* Li2SnGeN2O2 in Pc: PBE+D3 (remark: doubtful: it includes the strain energy of another functional's geometry) mixing energy relative to LiSnNO and LiGeNO in the Pca21 structure 9.767 meV/atom